{"compound": "Hf1 Pt1 Si1", "space_group": "F-43m", "method": "rev-vdW-DF2", "hole mass (harmonic mean over directions) [m_e]": 0.426, "shear modulus (Hill average) [GPa]": 66.14, "Young's modulus (Hill average) [GPa]": 175.4, "elastic constant C11 [GPa]": 233.2, "elastic constant C12 [GPa]": 135.6}
{"compound": "CaMgAsBr", "space_group": "Pmm2", "method": "DFT (PBE)", "remark": "doubtful", "hole mass (harmonic mean over directions) [m_e]": 1.839}
{"compound": "C2 Si1 Ti1", "space_group": "P6₃mc", "system": "[1-100]–[0001] shear strain: +2.25%", "method": "DFT (PBE)", "hole mass (harmonic mean over directions) [m_e]": 0.615, "energy relative to the unstrained cell [meV/atom]": 1.007, "shear stress [GPa]": 1.212}
{"compound": "cryolite-type Na₃LuF₆", "method": "DFT (PBEsol)", "remark": "doubtful", "hole mass (harmonic mean over directions) [m_e]": 9.041}
{"compound": "Nb1 Re1 S8 W2", "space_group": "Pmm2", "system": "uniaxial [001] strain of +1.6%", "method": "rev-vdW-DF2", "hole mass (harmonic mean over directions) [m_e]": 0.710, "energy relative to the unstrained cell [meV/atom]": 2.985, "uniaxial stress, positive in tension [GPa]": 3.373}
{"compound": "Lu1 Mg8 Rb2 Sb8 Y1", "space_group": "C2/m", "system": "+1% isotropic strain within the (001) plane", "method": "revPBE", "hole mass (harmonic mean over directions) [m_e]": 0.209}
{"compound": "Ge1 Si1", "space_group": "P2₁/m", "system": "biaxially strained by +2.4% in the (001) plane, cell otherwise fixed", "method": "DFT (PBEsol)", "remark": "doubtful: the gap is so narrow that the bands may be inverted", "hole mass (harmonic mean over directions) [m_e]": 0.118}
{"compound": "ZrGeSi2O8", "space_group": "C2/m", "system": "at 2 GPa", "method": "MS2", "hole mass (harmonic mean over directions) [m_e]": 1.496}
{"compound": "Ba3 In2 O3 S3", "space_group": "Imm2", "method": "DFT (r2SCAN)", "hole mass (harmonic mean over directions) [m_e]": 1.091}
{"compound": "Ga4 Mg1 O8 Zn1", "space_group": "F-43m", "method": "DFT (PBE)", "remark": "doubtful", "hole mass (harmonic mean over directions) [m_e]": 2.342}
{"compound": "ScBO3", "space_group": "R-3c", "system": "on the lattice of AlBO3", "method": "DFT (PBE)", "hole mass (harmonic mean over directions) [m_e]": 1.330}
{"compound": "Ca1 Hf1 Nb1 O6 Rb1", "space_group": "F-43m", "method": "DFT (LDA)", "remark": "doubtful", "hole mass (harmonic mean over directions) [m_e]": 1.315}
{"compound": "Ga4 In1 P5", "space_group": "I-4", "method": "DFT (r2SCAN)", "hole mass (harmonic mean over directions) [m_e]": 0.216}
{"compound": "O5 Si1 W1", "space_group": "Pm", "system": "+1% isotropic strain within the (001) plane", "method": "DFT (PBE)", "remark": "doubtful", "hole mass (harmonic mean over directions) [m_e]": 3.679}
{"compound": "Al6 Ga1 In1 N8", "space_group": "Pm", "method": "DFT (LDA)", "hole mass (harmonic mean over directions) [m_e]": 0.880}
{"compound": "Al1 B1 Ga1 N3", "space_group": "Cmcm", "method": "rev-vdW-DF2", "hole mass (harmonic mean over directions) [m_e]": 0.941}
{"compound": "Ge3 S1 Se3 Sn1", "space_group": "Pm", "system": "at 1 GPa", "method": "rev-vdW-DF2", "hole mass (harmonic mean over directions) [m_e]": 0.290}
{"compound": "tetragonal lead titanate", "space_group": "P4mm", "method": "DFT (PBEsol)", "hole mass (harmonic mean over directions) [m_e]": 0.478}
{"compound": "C1 O8 Ti3", "space_group": "P3m1", "method": "RPBE", "hole mass (harmonic mean over directions) [m_e]": 1.814}
{"compound": "O4 Si1 Sn1", "space_group": "Cmmm", "system": "[001]–[010] shear strain: +4.5%", "method": "DFT (PBEsol)", "hole mass (harmonic mean over directions) [m_e]": 1.333, "energy relative to the unstrained cell [meV/atom]": 5.126, "shear stress [GPa]": 3.623}
{"compound": "Al1 B2 Ga1 N4", "space_group": "Amm2", "method": "DFT (LDA)", "hole mass (harmonic mean over directions) [m_e]": 0.625}
{"compound": "Ba2 F12 Ta1 Y1", "space_group": "C222", "system": "uniaxial [010] strain of -2%", "method": "DFT (PBEsol)", "remark": "doubtful: the differences between the cells may be largely numerical noise or rounding", "hole mass (harmonic mean over directions) [m_e]": 6.364}
{"compound": "beta-Si3N4", "space_group": "P63/m", "system": "-3% uniaxial strain along [1-100]", "method": "DFT (r2SCAN)", "hole mass (harmonic mean over directions) [m_e]": 0.988, "energy relative to the unstrained cell [meV/atom]": 9.848, "uniaxial stress, positive in tension [GPa]": -9.870}
{"compound": "HfO2", "space_group": "Pca21", "method": "DFT (PBEsol)", "hole mass (harmonic mean over directions) [m_e]": 1.909}
{"compound": "TiO2", "space_group": "Pnma", "system": "+1.5% biaxial strain in the (001) plane", "method": "DFT (PBE)", "remark": "doubtful", "hole mass (harmonic mean over directions) [m_e]": 2.061, "measured": "unstrained TiO2 (anatase, I41/amd): hole mass = 0.8 m_e"}
{"compound": "CsRbAu2O4", "space_group": "Amm2", "method": "DFT (PBEsol)", "hole mass (harmonic mean over directions) [m_e]": 2.023}
{"compound": "Ta₂O₅ (tantalum pentoxide)", "space_group": "Cmmm", "system": "uniaxial [100] strain of -0.8%", "method": "GLLB-SC", "hole mass (harmonic mean over directions) [m_e]": 2.367}
{"compound": "As1 Hg1 In1 S3", "space_group": "Cc", "system": "biaxially strained by +1.5% in the (001) plane, cell otherwise fixed", "method": "DFT (PBE)", "hole mass (harmonic mean over directions) [m_e]": 0.656, "energy relative to the unstrained cell [meV/atom]": 1.237, "mean in-plane stress, positive in tension [GPa]": 0.580}
{"compound": "Al2AsSb", "space_group": "P3m1", "method": "DFT (PBE)", "hole mass (harmonic mean over directions) [m_e]": 0.229}
{"compound": "Cl8 Sb1 Ta1", "space_group": "Cmmm", "system": "at 2 GPa", "method": "PBE+D3(BJ)", "hole mass (harmonic mean over directions) [m_e]": 0.773}
{"compound": "PbSc2ZrO6", "space_group": "R32", "method": "TPSS", "hole mass (harmonic mean over directions) [m_e]": 3.002}
{"compound": "N8 Si3 Zr3", "space_group": "R3", "method": "DFT (PBE)", "hole mass (harmonic mean over directions) [m_e]": 1.972}